Calculations on thorium disilicide (P6/mmm) with r2SCAN yield a crystallographic density Dx of 7.81 g/cm3, an energy relative to the most stable decomposition products of -30 meV/atom, an atomisation energy per atom of 5.72 eV/atom and an electronic density of states at the Fermi level N(EF) of 0.43 per eV per atom. In the lab, ThSi2 (P6/mmm) shows a density of 7.78 g/cm³ (β, hexagonal, theoretical (X-ray) density).
Calculations on ZnCd2Hg2Te5 (I-4m2) with r2SCAN+rVV10 yield a volume per atom of 33.3 Å3/atom.
With r2SCAN+rVV10, we obtain for the Ga2GeO5 (010) surface (P-1) an E_vac − E_VBM of 7.71 eV.
Calculations on ordered Ba0.5Ca0.5Cl2 (I4_1/a) with r2SCAN+rVV10 yield a theoretical energy band gap of 5.99 eV.
With BSE on r2SCAN, we obtain for In5P3S3 (Pmm2) a linear dichroism at the S 1s absorption edge of 0.20 Mb and a redshift of the first sulfur K-edge peak from the conduction band onset by the Bethe-Salpeter equation of -0.6 eV.
Calculations on Tl6IO12 (R-3) with r2SCAN yield a volume per atom of 14.0 Å3/atom.
With derived from displacements and Berry phases for the dielectric response (r2SCAN+U), we obtain for ZnCo3Fe8O16 (P1) a lowest polar phonon frequency of 164 cm-1.
With r2SCAN, we obtain for the Al2CuAgS4 (103) surface (I-42m) a surface energy of 0.55 J/m².
Calculations on Mn3NiMgO8 (Pmn2_1) (temperature: 300) with HSE06 yield a 4ph share of the total scattering rate of heat-carrying phonons at 300 K (HSE06 phonon BTE) of 3.6 % and a phonon mean free path at 50% cumulative lattice thermal conductivity at 300 K (BTE, HSE06) of 65.9 nm.
With r2SCAN, we obtain for Ta5Ge3 (I4/mcm) a plasma energy along the a direction of 4.03 eV, a plasma frequency along the b axis of 4.03 eV and a plasma frequency along the c axis of 3.76 eV.
Calculations on Ta2HfN (P4/nmm) (gap: HSE06, wavelength: 365, period: 100, width: 30, height: 150) with PBEsol, with independent particles yield a film n at 365 nm of 2.35 and a film extinction coefficient at 365 nm of 2.04.
Calculations on Zn2SrAs2 (P-3m1) with r2SCAN yield an a-axis lattice thermal conductivity at 300 K (r2SCAN, phonon BTE) of 5.87 W m⁻¹ K⁻¹, a lattice contribution to the thermal conductivity along b at 300 K (Boltzmann transport, r2SCAN meta-GGA) of 5.87 W m⁻¹ K⁻¹, a lattice thermal conductivity κL in the c direction at 300 K from the phonon BTE with the r2SCAN functional of 3.29 W m⁻¹ K⁻¹, a phonon mean-free-path at a normalised accumulated thermal conductivity of 0.5 at 300 K (Peierls–Boltzmann equation, r²SCAN) of 46.4 nm, an isotope-pure κph at T = 300 K, averaged over directions (BTE, r2SCAN) of 5.05 W m⁻¹ K⁻¹ and a proportion of heat-carrying phonon scattering due to four-phonon interactions in an r2SCAN BTE calculation at 300 K of 7.6 %.
With strained cells' stresses (r2SCAN+rVV10), we obtain for ScY3O6 (R3) (temperature: 600, bands: hse06, carriers: holes, doping: 19) an AMSET input longitudinal modulus of 251 GPa.
With r2SCANh, we obtain for ZnCu2SiSe3S (Cm) a magnetic moment per atom of 0.00 μ_B/atom.
Calculations on magnesium zirconate (R3c) with G0W0 from r2SCAN yield a theoretical minimum direct G0W0 band gap without excitonic effects of 7.23 eV.
With r2SCAN, we obtain for NiCoLaAs2 (I-4m2) a r2SCAN full-QHA average linear CTE at 300 K of 11.9 ppm/K, a r²SCAN fraction of the positive part of CTE(300 K) compensated by modes with γi < 0 of 0.00 % and a thermal mismatch stress per kelvin on silicon (r2SCAN thermal expansion) of 1.59 MPa/K.
With r2SCAN, we obtain for Co4PrSrP4 (P4/mmm) (remark: 4f moments left out; the magnetic order is undecided) a largest atomic magnetic moment of 0.73 μ_B, a μ_0M_s of 0.00 T, an abs(P(EF)) of 0.00 % and an energy advantage of parallel spin alignment over the best alternative arrangement of -1 meV per magnetic atom.
With HSE06, we obtain for Bi2Se3 (R-3m) (remark: with a gap too narrow to bar tunnelling) a NMOS DIBL of 166 mV/V and a NMOS subthreshold slope of 85 mV per decade.
Calculations on Sc2In3 (P4/m) with r2SCAN yield an rms electron velocity at the Fermi level of 3.69 10⁵ m/s, a plasma energy along the a direction of 3.10 eV, a plasma frequency along the b axis of 3.10 eV and a plasma frequency along the c axis of 3.44 eV.
With r2SCAN, we obtain for GeSi3O8 (Immm) a ΔEf of -2.58 eV/atom.
Calculations on mercury telluride (F-43m) with HSE06+D3 yield a theoretical energy band gap of 0.00 eV. When it is measured, the band gap is 0.0 eV (zincblende, 298 K, zero-gap, direct).
With r2SCAN+rVV10, we obtain for CuKTe (P6_3/mmc) a ΔEf of -0.69 eV/atom.
With r2SCAN with the coupling to phonons, we obtain for La4Zn2O (I4/mmm) a r2SCAN electronic specific heat coefficient γ, including any spin-orbit correction of 8.71 mJ/(mol K²).
Calculations on CrAl3Mg2S8 (R-3m) with r2SCAN yield a largest atomic magnetic moment of 2.77 μ_B, a μ_0M_s of 0.00 T and an energy advantage of parallel spin alignment over the best alternative arrangement of -5 meV per magnetic atom.
Calculations on Au2BaSb2 (P2_1/m) with r2SCAN yield a ΔEf of -0.67 eV/atom.
With r2SCAN, we obtain for Mo3Tm2Si4 (P2_1/c) a modulus of rigidity (G) of 109 GPa and a tensile modulus of 269 GPa.
Calculations on the V6TiGe (100) surface (Pm-3) with r2SCAN yield a surface energy of 2.45 J/m².
Calculations on NaSi2N3 (Cmc21) with r2SCAN+rVV10 yield a K0 of 202 GPa.
Calculations on the InY3Se6 (110) surface (Cmc2_1) with r2SCAN+rVV10 yield an E_vac − E_VBM of 5.80 eV.
With r2SCAN, we obtain for the SmKB12 (311) surface (Fm-3m) a surface energy of 2.44 J/m².
Calculations on Rh3Te8 (R-3) with r2SCAN+rVV10 yield a magnetic moment per atom of 0.00 μ_B/atom.
Calculations on MoBaTeO5F2 (P2_1/c) with r2SCAN yield a K0 of 40 GPa.